Simulation summary

* CaZnSiO4·H2O (space group Cc): r2SCAN phonon frequency ω of the mode with the highest Raman intensity 2987 1/cm, area percentage of the strongest Raman peak 14, Raman efficiency (strongest line) 23 ×10⁻⁹ per cm per sr, sum of the scattering efficiencies of all Raman lines 170 ×10⁻⁹ per cm per sr, average high-frequency dielectric constant ε_∞ 2.86
* olivine-type CaYGaO4: r2SCAN phonon cutoff frequency 740 1/cm, highest long-wavelength LO phonon frequency ω_LO 740 1/cm, centroid of the phonon DOS 338 1/cm, Debye temperature Θ_D based on the mean phonon frequency ⟨ω⟩ 647 K, largest phonon band gap 0 1/cm, E_ZPE 62.8 meV per atom